orthorhombic Hf2Si3C5 (Imm2) | M06-SX | calculated band-gap energy 0.00 eV
trigonal ScLaPt2Al2 (P-3m1), under 12 GPa | vdW-DF3-opt1 | calculated band-gap energy 0.00 eV
BiCrO3 (R-3c) | rVV10+U (remark: not the ground state) | magnetic moment 0.60 μB/atom [observed: BiCrO3 (C2/c): saturation moment per atom 0.01 μB (in a saturating field, approximate weak net moment of antiferromagnet, below 120 K)]
rhombohedral AlBN2 (R3m), under 3 GPa | AM05 | V/N 8.1 Å^3/atom
rhombohedral Mn4SSeTe2 (R3m) | r²SCAN | magnetic moment 2.50 μB/atom
tetragonal ScHfSb (P4/nmm) | GGA-PBEsol | phonon-induced electrical resistivity parallel to the basal plane at 300 K 29.40 μΩ-cm | c-axis resistivity due to electron-phonon scattering at 300 K 106.6 μΩ-cm | total EPC strength λ 0.393 | electron mean free path (EMFP) at 300 K 4.193 nm
orthorhombic Ag2SiSeTe2 (Cmc21) | GGA-PBEsol | E_form -0.07 eV per atom
cubic NbIrTiAl (F-43m) | GGA-PBEsol (remark: not the ground state) | V/N 15.4 Å^3/atom